First-principles data

RPBE ΔSCF on r2SCAN+rVV10 geometries predicts that a C atom (in C4H12N2Ti; bonded to 3 H and N; C-N 1.44 Å; one of 3 alike) of the adsorbed product of the step Ti(NMe2)3* → Ti(NMe2)2* + NMe2* (earlier: Ti(NMe2)4 dissociates at its bond to NMe2) on bare Cu(111) surface (surface coverage 1.14 nm⁻²) (remark: its lab check passed, but had no case like this; the product may have lower forms) has a C 1s core-level binding energy relative to EF (calibrated against one experimental peak) of 285.75 eV.
DD-RSH-CAM predicts that platinum replacing magnesium (Pt(Mg)) in sellaite (MgF2) (remark: this charge state isn't settled) has a Pt–F nearest-neighbour bond length for charge -1 of 2.19 Å, a Pt displacement from the ideal lattice site, charge state -1 of 0.00 Å, a Pt–F nearest-neighbour bond length for charge -2 of 1.96 Å, a Pt displacement from the ideal lattice site, charge state -2 of 1.16 Å, a Pt–Mg nearest-neighbour bond length for charge -4 of 2.58 Å and a Pt displacement from the ideal lattice site, charge state -4 of 1.75 Å.
optB88-vdW//rev-vdW-DF2 predicts that the reaction Al(CH3)2(Cp)* → Al(CH3)(Cp)* + CH3* on Al-terminated Ni2Al3(10-11) (remark: the same calculation in rev-vdW-DF2 missed its lab check) has an ETS relative to the gas-phase reactant of -1.41 eV.
HSE06 on r2SCAN geometries gives an O atom (bonded to 1 In and 2 Ga; 3.87 Å from the defect) at interstitial H (charge +1; as a hydroxyl; nearest metals Ga at 2.5 Å, Ga at 2.6 Å, Ga at 2.8 Å, Ga at 2.9 Å and In at 3.1 Å) in amorphous indium gallium oxide with an atomic In:Ga ratio of 1:2 (remark: such values missed their lab check; a learned potential made the glass; includes a lasting rearrangement of the glass) a ¹⁷O quadrupolar coupling constant C_Q of 4.01 MHz.
r2SCAN gives an O atom (bonded to 2 In and 1 Zn; 3.45 Å from the defect) at interstitial H (charge +1; as a hydroxyl; nearest metals In at 2.6 Å, Ga at 2.6 Å, In at 2.7 Å, In at 3.1 Å and In at 3.2 Å) in a-InGaZnO (In:Ga:Zn = 2:1:3) (remark: not checked against measurements; a learned potential made the glass; includes a lasting rearrangement of the glass; without the cell's charged background, about 0.2 eV higher per unit of positive charge; with the core hole its sign may differ) an O 1s BE shift (initial state only) vs. mean O BE of the defect-free film of -0.33 eV and an initial-state O 1s core-level binding energy shift relative to the same atom in the defect-free structure of 0.03 eV.
rev-vdW-DF2 predicts that the reaction AlH3(N(CH3)3)* → AlH2(N(CH3)3)* + H* on Al/Rh-terminated RhAl(110) precovered with 5.9 Cl per nm² (surface cell area 1.01 nm²) (remark: this method missed its lab check on clean surfaces' barriers; the layer rearranges into a higher form than its reference, and a lower one may exist) has an activation energy from the adsorbed reactant of 0.17 eV, an ETS relative to the gas-phase reactant of -2.67 eV and a transition-state destabilisation relative to the clean surface, both energies referenced to the gas (positive = less stable) of 0.44 eV.
r2SCAN with a full core hole predicts that an O atom (neighbours In at 2.02 Å (which has 5 O), In at 2.10 Å (6 O), In at 2.13 Å (6 O)) in amorphous indium zinc oxide with an atomic In:Zn ratio of 2:1 (quenched, defect-free, sample ID 7, 1 eV broadening applied, energy calibrant: measured ZnO peak) (remark: such values missed their lab check; a learned potential made the glass) has an O K-edge absorption threshold (taken at a cross-section of 0.25 Mb) of 531.39 eV, a centroid energy of the O K-edge absorption spectrum between 528 and 548 eV of 538.24 eV, an energy of the 1st of 3 peaks in the oxygen K-edge X-ray absorption spectrum of 533.1 eV, an energy of the 2nd of 3 maxima in the oxygen K-edge X-ray absorption spectrum of 537.5 eV and an O K-edge XAS peak energy E_peak (3rd of 3) of 543.3 eV.
ωB97M-V//ωB97X-D3(BJ) gives the reactant complex of the gas-phase ligand exchange Pt(CH3)3Cp + AlCl3 → Pt(CH3)2CpCl + Al(CH3)Cl2 (total electron spin 0) (remark: not checked against measurements) a relative enthalpy at 298 K (vs. separated reactants) of -88.3 kJ/mol.
HSE06 gives lead replacing boron (Pb(B)) in Al7BN8 in No. 8 (ordered alloy) (remark: this method missed its lab check) a highest stable charge state of 1 e and a lowest stable defect charge state of -1 e.
HSE06 predicts that Cd on C's site in C in Fd-3m (charge +1, spin 3/2, about Td symmetry, nucleus: C with 3 C at 1.49 Å and 1 Cd at 1.92 Å, with the most spin, mean of 4 alike) has a smallest-magnitude principal value of the ¹³C hyperfine tensor of 1.17 MHz, an intermediate-magnitude principal value of the ¹³C hyperfine tensor of 1.17 MHz, a principal ¹³C hyperfine coupling constant of largest magnitude of 54.0 MHz and a core contribution to A_iso(¹³C) of -21.8 MHz.
LAK with a full core hole on r2SCAN geometries predicts that an O atom (of a hydroxyl; neighbours Zn at 1.99 Å (which has 4 O), Zn at 2.04 Å (4 O), Zn at 2.16 Å (5 O); H at 1.024 Å; 1.02 Å from the defect) at interstitial H (charge +1; as a hydroxyl; nearest metals Zn at 2.2 Å, Zn at 2.4 Å, Zn at 2.5 Å, Zn at 2.6 Å and Zn at 3.0 Å) in amorphous indium zinc oxide with an atomic In:Zn ratio of 1:5 (remark: such values missed their lab check; a learned potential made the glass; includes a lasting rearrangement of the glass) has a defect-induced shift of the same atom's O K-edge onset of 1.49 eV and an O K-edge absorption centroid shift relative to the same atom without the defect of 1.26 eV.
LAK with a full core hole on r2SCAN geometries gives an O atom (neighbours Ga at 1.85 Å (which has 4 O), Ga at 1.94 Å (5 O), In at 2.20 Å (6 O)) in a-InGaZnO (In:Ga:Zn = 1:2:1) (quenched, defect-free, sample ID 6, 1 eV broadening applied, energy calibrant: measured ZnO peak) (remark: such values missed their lab check; a learned potential made the glass) an O K-edge absorption threshold (taken at a cross-section of 0.25 Mb) of 531.90 eV, a centroid energy of the O K-edge absorption spectrum between 528 and 548 eV of 538.77 eV, an energy of the 1st of 4 peaks in the oxygen K-edge X-ray absorption spectrum of 534.2 eV, an energy of the 2nd of 4 maxima in the oxygen K-edge X-ray absorption spectrum of 538.4 eV, an O K-edge XAS peak energy E_peak (3rd of 4) of 541.1 eV and an energy position of peak 4 of 4 in the O K-edge X-ray absorption near-edge structure of 546.1 eV.
HSE06 gives a vacant O site with H and F introduced, near the interface of amorphous SiO2 on amorphous InGaZnO4 (at a depth of 1.2 Å in amorphous InGaZnO4 from interface 2) (remark: one site in one model; not checked against measurements) an Eb relative to isolated H and F atoms (positive if bound), charge state q = +1 before and after binding of 7.43 eV, an Eb relative to isolated H and F atoms (positive if bound), charge state q = 0 before and after binding of 7.12 eV and a binding energy w.r.t. gas-phase H and F atoms, one of each (positive when bound), Fermi level at the conduction band edge of a-InGaZnO4 of 7.30 eV.
HSE06 predicts that fluorine replacing oxygen complexed with germanium replacing aluminum (F(O)–Ge(Al)) in corundum (Al2O3) (charge -1, spin 1/2, about C1 symmetry, nucleus: O with 4 Al at 1.87 to 1.98 Å, 2.89 Å from the atom with the most spin) (remark: this charge is never the stable one) has a ¹⁷O HFC principal value Aii (lowest in magnitude) of -60.1 MHz, a ¹⁷O principal hyperfine coupling constant (middle by magnitude) of -60.4 MHz, a largest-magnitude principal value of the ¹⁷O hyperfine tensor of -77.3 MHz and a core contribution to the ¹⁷O Fermi contact term of 3.33 MHz.
rev-vdW-DF2 predicts that N2 adsorbed on Ru(0001) precovered with 2.9 tmm per nm² (1.02 nm² cell, tmm: trimethylenemethane) has a nearest surface Ru distance from adsorbate N of 1.93 Å and a nitrogen–nitrogen bond length in the adsorbate of 1.13 Å.
BEEF-vdW on rescaled rev-vdW-DF2 geometries gives outdiffusion of atomic hydrogen at the cobalt/silicon-terminated CoSi2(110) surface (H areal density 1.2 nm⁻², from the energetically preferred site 2.15–4.3 Å below the surface to that in the top 2.15 Å) (remark: not checked against measurements; not the effective barrier, as the route passes a lower minimum that would trap the atom) a saddle-point energy relative to the initial site, ZPE not included of 0.20 eV.
HSE06 on r2SCAN geometries gives an In atom (bonded to 5 O; to 6 O without the defect; 3.66 Å from the defect) at interstitial H (charge -1; as a hydroxyl; nearest metals In at 2.5 Å, In at 2.6 Å, In at 2.8 Å, In at 2.9 Å and In at 3.3 Å) in In2O3 (amorphous) (remark: such values missed their lab check, which had only other elements; a learned potential made the glass; it may ionize in a larger cell; metals trap two of the electrons, and in HSE06 such forms are almost never as stable as charge +1; the sign means little, as η is near 1) a nuclear quadrupole interaction constant C_Q(¹¹⁵In) of 215 MHz.
r2SCAN predicts that an O atom (bonded to 3 Ga and 1 Zn; to 3 Ga without the defect; 2.70 Å from the defect) at an O vacancy holding one H (charge -1; as H on metal; the missing O was bonded to 2 Ga and 1 Zn; nearest metals Ga at 1.4 Å, Ga at 1.8 Å, Zn at 2.8 Å, Ga at 3.2 Å and Ga at 3.3 Å) in amorphous gallium zinc oxide with an atomic Ga:Zn ratio of 5:1 (remark: not checked against measurements; a learned potential made the glass; metals trap two of the electrons; without the cell's charged background, about 0.2 eV higher per unit of positive charge; with the core hole its sign may differ) has an O 1s BE shift (initial state only) vs. mean O BE of the defect-free film of 0.01 eV and an initial-state O 1s core-level binding energy shift relative to the same atom in the defect-free structure of 0.35 eV.
HSE06 predicts that silver hopping between interstitial positions in zircon-type HfSiO4 (path: the lowest for long-range travel along one line, charge 0) (remark: a rival form or path lies close; not checked against measurements) has a volume of migration, defined as +∂Em/∂p of -0.8 Å3.
r2SCAN gives an O atom (bonded to 1 In and 2 Ga at 1.83 to 2.05 Å) in amorphous In-Ga oxide (In:Ga = 1:1) (defect-free, quenched sample 8) (remark: such values missed their lab check; a learned potential made the glass) a ¹⁷O quadrupolar coupling constant C_Q of 4.51 MHz and a quadrupolar asymmetry of 0.18.
RPBE//r2SCAN+rVV10 gives I-adsorbed Si(111) (θ = 3.9 I/nm², clean starting surface: 2×2 with adatoms and rest atoms) (1.53 nm² surface cell) (remark: a rebuilt layer, which a real surface needn't reach; r2SCAN+rVV10 missed its lab check on level shifts) an E_vac(modified) − E_vac(unmodified), each relative to the potential deep in the slab of 0.25 eV.
TASK on r2SCAN geometries predicts that GaSb:Sn (F-43m, N_Sn = 5.5×10²⁰ cm⁻³, 3.12% of Sb sites) (neutral dopant repeated periodically, cell clamped at the dopant-free r2SCAN+rVV10 lattice, SO coupling ignored) (remark: not checked against measurements) has an rms hole–defect scattering matrix element of the dopant multiplied by supercell volume Ω, for q = 0.52 Å⁻¹ at 0.30 eV from the valence band maximum of 81 eV Å³.
ωB97M-V/C-PCM//B3LYP-D4 with no outer waters gives the binding of the C5H7O2⁻ anion to [Hg(H2O)6]²⁺ yielding [Hg(C5H7O2)(H2O)3]⁺ + 3 H2O in water (ligand, in any protonation state: acetylacetonate) (remark: the same calculation in ωB97M-V/SMD missed its lab check) a log stability constant (log₁₀ K) at 25 °C of 21.9.
PBE0-D3(BJ)//ωB97X-D3(BJ) gives the gas-phase ligand exchange Ti(N(CH3)2)2Cl2 + SiH3N(CH3)2 → Ti(N(CH3)2)3Cl + SiH3Cl (remark: not checked against measurements) a reaction enthalpy ΔHr (298 K) of 27.4 kJ/mol.
r2SCAN molecular dynamics gives the recoil ejection of Al(NH2) from the surface of AlN(10-10) with every top-layer Al capped by one NH2 group and every top-layer N capped by one H (0.93 nm² cell, 0 K, one simulation of a 17.25 eV kick along the outward normal to the whole Al(NH2) unit, which is anchored by 3 Al-N bonds and whose Al sits 2.49 Å below the top atom) a rise in potential energy 62.3 fs into the simulation of 11.51 eV, a rise in potential energy 78.66 fs into the simulation of 12.84 eV and a rise in potential energy 94.94 fs into the simulation of 11.83 eV.
r2SCAN predicts that Ge-site Ag impurity at the 90-degree Shockley partial dislocation in Ge in No. 227 (Burgers vector 1/6⟨112⟩, line along ⟨110⟩, glide plane (111), core structure: glide set, with the double-period reconstruction, one defect per 16.1 Å of line) has an Ag nearest-neighbour distance at the dislocation core (q = -1) of 2.47 Å, a Löwdin charge on Ag at the dislocation core in charge state -1 of 0.74 e, a distance of the lowest-energy site from the dislocation core centre, charge state -1 of 1.0 Å and an excess Voronoi volume of its most stable site in the clean dislocation core, for charge state -1 of 2.6 %.
HSE06 predicts that Cr on Mo's site in 3R-MoS2 in R3m (remark: less sure for a partly filled d or f shell; a charge may not be stable; this method missed its lab check) has a transition level ε(-1/-2) measured down from the CBM of 0.02 eV.
ωB97M-V//ωB97X-D3(BJ) predicts that the reactant complex of the gas-phase protolysis Ni(tmeda)Cl2 + CH3CH(CH3)OH → Ni(CH3CH(CH3)O)(tmeda)Cl + HCl (triplet; tmeda: tetramethylethylenediamine) (remark: not checked against measurements) has a relative enthalpy at 298 K (vs. separated reactants) of -64.9 kJ/mol.
transition-state theory on RPBE with PBEsol's prefactor predicts that a Zn adatom on Rh(111) (remark: the same calculation in r2SCAN+rVV10 missed its lab check on barriers) has a site-to-site jump frequency per path along the easiest direction at 25 °C of 7.3e+10 s⁻¹.
HSE06 on r2SCAN geometries gives a Ga atom (bonded to 4 O; to 5 O without the defect; 2.30 Å from the defect) at an O vacancy with one H 3.0 Å away (charge -1; as H on metal; the missing O was bonded to 3 Ga; the metals nearest to the vacant site are Ga at 1.5 Å, Ga at 1.8 Å, Ga at 2.3 Å, Ga at 3.2 Å and Ga at 3.5 Å) in Ga2O3 (amorphous) (remark: such values missed their lab check; a learned potential made the glass; metals trap two of the electrons) a C_Q (e²qQ/h) of ⁷¹Ga of 40.8 MHz.
CCSD(T)//ωB97X-D3(BJ) predicts that the dissociation of gaseous Pt(CO)3(NH3) into Pt(CO)2(NH3) and CO (remark: not checked against measurements) has a BDE(0 K) of 0.60 eV.
rev-vdW-DF2 gives trisilylamine adsorbed on bare Ni(111) (coverage 1.20 per nm², reacted: split into Si3NH6 (on Ni) and 3 × H (on Ni), 3 Si-H bonds opened) (remark: the same calculation in r2SCAN+rVV10 missed its lab check; other products may be lower) a reaction energy for chemisorption from the gas, with reaction at the surface (negative = exothermic) of -4.99 eV.